Calculations on a Sr_{Lu} center in zircon LuVO4 (1 in every 6 substituted) with r²SCAN+rVV10 yield a net spin moment of the cell of 1 μB and a largest spin moment on one atom of 0.083 μB.

Calculations on HgZnSeTe in Pmn2_1, #31 with hybrid DFT (HSE06) yield a calculated band gap of 0.5 eV.

With DFT-PBEsol, we obtain for the ScPd2Sn (10-10) surface in P6_3/mmc, #194 (film 11.6 angstroms in thickness) a surface energy of 1.7 J/m².

With DFT (r2SCAN), we obtain for a (010) film of MgSc3Zn (about 10 Å thick ({001} on the underlying tetragonal axes)) a work function of 3.3 eV.

With PET-OMat-S (machine-learned potential), we obtain for W4Ni9 in R-3m, #166 a formation energy of 0.0 eV per atom.

Calculations on a Sb_{Te} center in ordered GaTe0.5Se0.5 in P-6m2, #187 (1 in every 8 substituted) with HSEsol yield a calculated gap between filled and empty levels of 0.000 eV.

With DFT (LDA), we obtain for the Ag3Cu2Al3 (11-20) surface in P3m1, #156 (film 4.3 angstroms in thickness) a work function of 4.4 eV.

Calculations on ScPd6Ga2 in C2/m, #12 with HISS yield a density of states within about 0.2 eV of the Fermi level of 0.294 states/eV per atom.

With BEEF-vdW, we obtain for a Ti_{V} center (5-fold site) in V4N3 in I4/mmm, #139 (1 in every 20 substituted) (remark: doubtful: it includes the strain energy of another functional's geometry) a substitution energy of -1.2 eV.

Calculations on the PdZn5 (010) surface in Amm2, #38 (film 5.6 angstroms in thickness) with DFT (r2SCAN) (remark: doubtful) yield a density of states within about 0.2 eV of the Fermi level of 0.383 states/eV per atom.

With HSE06+D3(BJ), we obtain for a Se_{W}^0 center (next to 4 S and 2 Se) in ordered WS1.5Se0.5 in Imm2, #44 (simulation box of 24 atoms) a calculated widest gap near the Fermi level of 0.527 eV and a calculated gap between filled and empty levels of 0.413 eV.

With GAM, we obtain for ZrW2MoS8 in Pmm2 a calculated band gap of 0.0 eV.

Calculations on a nanosheet of CaPb2O2Cl2 in C2/m, #12 (2 ML) with vdW-DF3-opt2 yield an ionization energy of 6.2 eV.

Calculations on a V_{Sb}^0 center (site 3 of 3) in Sr2CaPd3Sb4 in P-4m2, #115 (simulation box of 30 atoms) with hybrid DFT (HSE06) yield a density of states within about 0.4 eV of the Fermi level of 0.349 states/eV per atom.

Calculations on IrCo2 in C2/m, #12 with SevenNet-l3i5 (machine-learned potential) yield a bulk modulus of 238 GPa.

Calculations on CaMnCl6 in C2, #5 with PBEsol+DMFT yield a largest lasting moment of a d shell in the paramagnet of 3.230 μB and a largest instantaneous moment of a d shell of 3.440 μB.